{"formula": "orthorhombic TlPbI3 (thallium lead iodide)", "sg": "No. 63", "xc": "r2SCAN+rVV10 shifted to the HSE06 gap", "onset of direct absorption at 1 per μm [eV]": 3.11, "calculated onset above band gap [eV]": 0.36, "onset of direct absorption at 10 per μm [eV]": 3.40, "direct absorption at 589 nm [per μm]": 0.00, "efficiency of an ideal solar cell 0.5 μm thick by direct absorption [%]": 4.1}
{"formula": "triclinic C23H34O3", "sg": "No. 1", "xc": "r2SCAN+rVV10 shifted to the HSE06 gap", "onset of direct absorption at 1 per μm [eV]": 4.75, "calculated onset above band gap [eV]": 0.03, "onset of direct absorption at 10 per μm [eV]": 5.10, "direct absorption at 589 nm [per μm]": 0.00, "efficiency of an ideal solar cell 0.5 μm thick by direct absorption [%]": 0.0}
{"formula": "rhombohedral Cs2ClF", "sg": "No. 166", "xc": "r2SCAN+rVV10 shifted to the HSE06 gap", "onset of direct absorption at 1 per μm [eV]": 6.52, "calculated onset above band gap [eV]": 0.05, "onset of direct absorption at 10 per μm [eV]": 7.03, "direct absorption at 589 nm [per μm]": 0.00, "efficiency of an ideal solar cell 0.5 μm thick by direct absorption [%]": 0.0}
{"formula": "triclinic CsTi(SO4)2", "sg": "No. 2", "xc": "r2SCAN+U shifted to the HSE06 gap", "onset of direct absorption at 1 per μm [eV]": 3.11, "calculated onset above band gap [eV]": 0.11, "onset of direct absorption at 10 per μm [eV]": 5.60, "direct absorption at 589 nm [per μm]": 0.00, "efficiency of an ideal solar cell 0.5 μm thick by direct absorption [%]": 1.9}
{"formula": "monoclinic CrO3 (chromium trioxide)", "sg": "No. 14", "xc": "r2SCAN+rVV10 shifted to the HSE06 gap", "onset of direct absorption at 1 per μm [eV]": 3.21, "calculated onset above band gap [eV]": 0.07, "onset of direct absorption at 10 per μm [eV]": 3.77, "direct absorption at 589 nm [per μm]": 0.00, "efficiency of an ideal solar cell 0.5 μm thick by direct absorption [%]": 2.7}
{"formula": "rhombohedral RbLaIn2Br6", "sg": "No. 146", "xc": "r2SCAN+rVV10 shifted to the HSE06 gap", "onset of direct absorption at 1 per μm [eV]": 4.12, "calculated onset above band gap [eV]": 0.23, "onset of direct absorption at 10 per μm [eV]": 4.31, "direct absorption at 589 nm [per μm]": 0.00, "efficiency of an ideal solar cell 0.5 μm thick by direct absorption [%]": 0.0}
{"formula": "triclinic SrNi2(PO4)2", "sg": "No. 2", "xc": "r2SCAN+U shifted to the HSE06 gap", "onset of direct absorption at 1 per μm [eV]": 4.98, "calculated onset above band gap [eV]": 0.03, "onset of direct absorption at 10 per μm [eV]": 5.96, "direct absorption at 589 nm [per μm]": 0.00, "efficiency of an ideal solar cell 0.5 μm thick by direct absorption [%]": 0.0}
{"formula": "orthorhombic CsNbWO6", "sg": "No. 74", "xc": "r2SCAN shifted to the HSE06 gap", "onset of direct absorption at 1 per μm [eV]": 4.41, "calculated onset above band gap [eV]": 0.34, "onset of direct absorption at 10 per μm [eV]": 4.63, "direct absorption at 589 nm [per μm]": 0.00, "efficiency of an ideal solar cell 0.5 μm thick by direct absorption [%]": 0.0}
{"formula": "triclinic Na3CoO3", "sg": "No. 2", "xc": "r2SCAN+U shifted to the HSE06 gap", "onset of direct absorption at 1 per μm [eV]": 3.65, "calculated onset above band gap [eV]": 0.15, "onset of direct absorption at 10 per μm [eV]": 3.85, "direct absorption at 589 nm [per μm]": 0.00, "efficiency of an ideal solar cell 0.5 μm thick by direct absorption [%]": 0.8}
{"formula": "monoclinic KHgMnCl5", "sg": "No. 15", "xc": "r2SCAN+U+rVV10 shifted to the HSE06 gap", "onset of direct absorption at 1 per μm [eV]": 3.39, "calculated onset above band gap [eV]": 0.28, "onset of direct absorption at 10 per μm [eV]": 3.90, "direct absorption at 589 nm [per μm]": 0.00, "efficiency of an ideal solar cell 0.5 μm thick by direct absorption [%]": 1.6}
{"formula": "orthorhombic SrGaH5", "sg": "No. 62", "xc": "r2SCAN shifted to the HSE06 gap", "onset of direct absorption at 1 per μm [eV]": 4.81, "calculated onset above band gap [eV]": 0.21, "onset of direct absorption at 10 per μm [eV]": 5.10, "direct absorption at 589 nm [per μm]": 0.00, "efficiency of an ideal solar cell 0.5 μm thick by direct absorption [%]": 0.0}
{"formula": "monoclinic SmTiO3Cl", "sg": "No. 12", "xc": "r2SCAN shifted to the HSE06 gap", "remark": "4f levels left out", "onset of direct absorption at 1 per μm [eV]": 5.00, "calculated onset above band gap [eV]": 0.02, "onset of direct absorption at 10 per μm [eV]": 5.37, "direct absorption at 589 nm [per μm]": 0.00, "efficiency of an ideal solar cell 0.5 μm thick by direct absorption [%]": 0.0}
{"formula": "monoclinic Cs2Nb3O5Cl7", "sg": "No. 15", "xc": "r2SCAN+rVV10 shifted to the HSE06 gap", "onset of direct absorption at 1 per μm [eV]": 3.79, "calculated onset above band gap [eV]": 0.08, "onset of direct absorption at 10 per μm [eV]": 4.01, "direct absorption at 589 nm [per μm]": 0.00, "efficiency of an ideal solar cell 0.5 μm thick by direct absorption [%]": 0.3}
{"formula": "monoclinic FePaAsO5", "sg": "No. 15", "xc": "r2SCAN+U shifted to the HSE06 gap", "onset of direct absorption at 1 per μm [eV]": 3.22, "calculated onset above band gap [eV]": 0.09, "onset of direct absorption at 10 per μm [eV]": 3.90, "direct absorption at 589 nm [per μm]": 0.00, "efficiency of an ideal solar cell 0.5 μm thick by direct absorption [%]": 2.3}
{"formula": "hexagonal AlRhO3", "sg": "No. 194", "xc": "r2SCAN shifted to the HSE06 gap", "onset of direct absorption at 1 per μm [eV]": 3.89, "calculated onset above band gap [eV]": 0.04, "onset of direct absorption at 10 per μm [eV]": 4.09, "direct absorption at 589 nm [per μm]": 0.00, "efficiency of an ideal solar cell 0.5 μm thick by direct absorption [%]": 0.1}
{"formula": "α-chromium oxyhydroxide", "sg": "No. 160", "xc": "r2SCAN+U+rVV10 shifted to the HSE06 gap", "onset of direct absorption at 1 per μm [eV]": 5.08, "calculated onset above band gap [eV]": 0.45, "onset of direct absorption at 10 per μm [eV]": 5.41, "direct absorption at 589 nm [per μm]": 0.00, "efficiency of an ideal solar cell 0.5 μm thick by direct absorption [%]": 0.0}
{"formula": "monoclinic C12H8N2O4S2", "sg": "No. 15", "xc": "r2SCAN+rVV10 shifted to the HSE06 gap", "onset of direct absorption at 1 per μm [eV]": 3.16, "calculated onset above band gap [eV]": 0.02, "onset of direct absorption at 10 per μm [eV]": 3.19, "direct absorption at 589 nm [per μm]": 0.00, "efficiency of an ideal solar cell 0.5 μm thick by direct absorption [%]": 3.0}
{"formula": "monoclinic BaSiO3 (barium metasilicate)", "sg": "No. 15", "xc": "r2SCAN shifted to the HSE06 gap", "onset of direct absorption at 1 per μm [eV]": 7.01, "calculated onset above band gap [eV]": 0.73, "onset of direct absorption at 10 per μm [eV]": 7.67, "direct absorption at 589 nm [per μm]": 0.00, "efficiency of an ideal solar cell 0.5 μm thick by direct absorption [%]": 0.0}
{"formula": "monoclinic Cr2Te4O11", "sg": "No. 14", "xc": "r2SCAN+U shifted to the HSE06 gap", "onset of direct absorption at 1 per μm [eV]": 3.76, "calculated onset above band gap [eV]": 0.05, "onset of direct absorption at 10 per μm [eV]": 4.73, "direct absorption at 589 nm [per μm]": 0.00, "efficiency of an ideal solar cell 0.5 μm thick by direct absorption [%]": 0.4}
{"formula": "trigonal KNaTiBr6", "sg": "No. 149", "xc": "r2SCAN+rVV10 shifted to the HSE06 gap", "onset of direct absorption at 1 per μm [eV]": 2.88, "calculated onset above band gap [eV]": 0.03, "onset of direct absorption at 10 per μm [eV]": 2.96, "direct absorption at 589 nm [per μm]": 0.00, "efficiency of an ideal solar cell 0.5 μm thick by direct absorption [%]": 5.9}
{"formula": "triclinic K2ScHBr6", "sg": "No. 2", "xc": "r2SCAN+rVV10 shifted to the HSE06 gap", "onset of direct absorption at 1 per μm [eV]": 4.52, "calculated onset above band gap [eV]": 0.03, "onset of direct absorption at 10 per μm [eV]": 4.60, "direct absorption at 589 nm [per μm]": 0.00, "efficiency of an ideal solar cell 0.5 μm thick by direct absorption [%]": 0.0}
{"formula": "rhombohedral Sn3PS4F3", "sg": "No. 146", "xc": "r2SCAN shifted to the HSE06 gap", "onset of direct absorption at 1 per μm [eV]": 3.42, "calculated onset above band gap [eV]": 0.25, "onset of direct absorption at 10 per μm [eV]": 4.00, "direct absorption at 589 nm [per μm]": 0.00, "efficiency of an ideal solar cell 0.5 μm thick by direct absorption [%]": 1.4}
{"formula": "orthorhombic Cs3B3O4(OH)4·2H2O", "sg": "No. 36", "xc": "r2SCAN shifted to the HSE06 gap", "onset of direct absorption at 1 per μm [eV]": 6.89, "calculated onset above band gap [eV]": 0.78, "onset of direct absorption at 10 per μm [eV]": 8.05, "direct absorption at 589 nm [per μm]": 0.00, "efficiency of an ideal solar cell 0.5 μm thick by direct absorption [%]": 0.0}
{"formula": "monoclinic C22H18Br2N2O8", "sg": "No. 12", "xc": "r2SCAN+rVV10 shifted to the HSE06 gap", "onset of direct absorption at 1 per μm [eV]": 3.88, "calculated onset above band gap [eV]": 0.57, "onset of direct absorption at 10 per μm [eV]": 3.94, "direct absorption at 589 nm [per μm]": 0.00, "efficiency of an ideal solar cell 0.5 μm thick by direct absorption [%]": 0.4}